{"compound": "NiSrSi₃(1 0 0)", "space_group": "#107", "system": "film 6.2 angstroms in thickness", "method": "PBEsol", "specific surface energy [J/m²]": 1.14}
{"compound": "potassium chromite (KCrO₂)", "space_group": "#194", "system": "(112̄0)-oriented surface, film 6.1 angstroms in thickness", "method": "r²SCAN", "remark": "not the ground state", "specific surface energy [J/m²]": 1.14}
{"compound": "alpha-uranic oxide(101̄0)", "space_group": "#164", "system": "film 9.8 angstroms in thickness", "method": "MACE-MPA-0+D3(BJ) (machine-learned potential)", "specific surface energy [J/m²]": 0.74}
{"compound": "Al₇Ag₃(1 1 0)", "space_group": "#12", "system": "film 11.5 angstroms in thickness", "method": "PBEsol", "specific surface energy [J/m²]": 1.02}
{"compound": "MoPAs(0 1 0)", "space_group": "#36", "system": "film 17.2 angstroms in thickness", "method": "MACE-MPA-0 (machine-learned potential)", "specific surface energy [J/m²]": 0.79}
{"compound": "PbHg4Se5", "space_group": "Imm2", "system": "(100) surface, 6.6 Å film", "method": "r²SCAN", "specific surface energy [J/m²]": 0.19}
{"compound": "Ga₂V₃(1 0 0)", "space_group": "#127", "system": "film 9.8 angstroms in thickness", "method": "PBEsol", "specific surface energy [J/m²]": 2.60}
{"compound": "Zn₅Pt₆Zr(0 1 0)", "space_group": "#65", "system": "film 18.0 angstroms in thickness", "method": "HSE06", "remark": "doubtful: it includes the strain energy of another functional's geometry", "specific surface energy [J/m²]": 1.72}
{"compound": "Ti₆CN₂(0 0 1)", "space_group": "#136", "system": "film 13.7 angstroms in thickness", "method": "HSE06", "remark": "doubtful: it includes the strain energy of another functional's geometry", "specific surface energy [J/m²]": 2.88}
{"compound": "Mn₃NaO₆(0 1 0)", "space_group": "#12", "system": "film 16.9 angstroms in thickness", "method": "PBEsol", "specific surface energy [J/m²]": 1.26}
{"compound": "AlPdSr₂(112̄0)", "space_group": "#160", "system": "film 17.4 angstroms in thickness", "method": "PET-OMat-S (machine-learned potential)", "specific surface energy [J/m²]": 0.53}
{"compound": "BiAlPt₂Zr₂(1 1 0)", "space_group": "#122", "system": "film 4.5 angstroms in thickness", "method": "HSE06", "remark": "doubtful: it includes the strain energy of another functional's geometry", "specific surface energy [J/m²]": 1.66}
{"compound": "InSnAuSe₃(0 1 0)", "space_group": "#63", "system": "film 13.9 angstroms in thickness", "method": "PET-OMat-S (machine-learned potential)", "specific surface energy [J/m²]": 0.15}
{"compound": "NbTi₂Ge₂(1 0 0)", "space_group": "#127", "system": "film 13.6 angstroms in thickness", "method": "r²SCAN", "specific surface energy [J/m²]": 2.42}
{"compound": "Zn₃Au₂Nb(1 0 1)", "space_group": "#123", "system": "film 11.1 angstroms in thickness", "method": "r²SCAN", "specific surface energy [J/m²]": 1.30}
{"compound": "Zr3N4", "space_group": "R-3m", "system": "(11-20) surface, 6.8 Å film", "method": "PBEsol", "specific surface energy [J/m²]": 2.07}